r2SCAN+rVV10 run on amorphous SiO2 after drying, with 1.4 free OH/nm² and exposed, strained Si centers, C atom (in C5H5; bonded to H and 2 C; one of 4 alike) of reacted MgCp2 (split into C5H5Mg (on O) and C5H5 (on Si)), coverage 0.69 per nm² (remark: one small patch, and a learned potential made the glass; the surface is metastable, as it has a lower form; other products may be lower) finished: d(C–H) = 1.08 Å, minimum bond distance r_min(C–C) = 1.36 Å, length of the longest carbon–carbon bond = 1.45 Å, z coordinate relative to the highest non-hydrogen atom of the slab without adsorbate = 1.3 Å